First-principles data

Zr3CuAu2Ga3Sn3 (P-1), -1% biaxial strain in the (010) plane / PET-MAD-S 1.6 (machine-learned potential) (remark: without LO-TO splitting) / top zone-centre optical mode 231 cm-1
Ga2Al2N3P (P3m1), +0.8% biaxial strain in the (0001) plane / PET-OMat-S (machine-learned potential) / total energy per atom referenced to zero strain 1.352 meV/atom / average in-plane normal stress (+ tensile, − compressive) 2.055 GPa
Cd3ZnHgSe3Te2 (Cm) / HISS / hole eff. mass (directional harmonic avg.) 0.402 m_e / mixing energy relative to Cd<sub>3</sub>Zn<sub>2</sub>Se<sub>3</sub>Te<sub>2</sub> and Cd<sub>3</sub>Hg<sub>2</sub>Se<sub>3</sub>Te<sub>2</sub> in the Cm structure -1.746 meV/atom
Ag<sub>3</sub>AlGa<sub>2</sub>O<sub>6</sub> (C2/m) / r2SCAN meta-GGA (remark: doubtful) / hole eff. mass (directional harmonic avg.) 0.758 m_e
BaSiSe3 (C2/m) / r2SCAN meta-GGA (remark: without LO-TO splitting) / top zone-centre optical mode 469 cm-1
Au2BrI (P-421m), +1% uniaxial strain along [110] / PET-MAD-S 1.6+D3(BJ) (machine-learned potential) (remark: without LO-TO splitting) / top zone-centre optical mode 229 cm-1
Cd4Zn2Se2TeS3 (P1) / HSE06 hybrid DFT / computed band-gap energy 1.86 eV
ordered AlSb<sub>0.25</sub>As<sub>0.75</sub> (P2<sub>1</sub>) / r2SCAN+D4 / hole eff. mass (directional harmonic avg.) 0.176 m_e / mixing energy relative to AlAs and AlSb in the Pa-3 structure 22.01 meV/atom